Calculated properties

reduced-density amorphous InGaZnO4 (ρ = 5.53 g cm⁻³), Zn atom (bonded to 4 O; 3.46 Å from the defect) at an O vacancy (charge +2; the missing O was bonded to 1 Ga and 3 Zn; nearest metals Ga at 2.3 Å, Zn at 2.6 Å, Zn at 3.1 Å, Zn at 3.5 Å and Ga at 3.6 Å) / LAK on r2SCAN geometries (remark: such values missed their lab check; a learned potential made the glass; the sign means little, as η is near 1) / C_Q(⁶⁷Zn) -26.1 MHz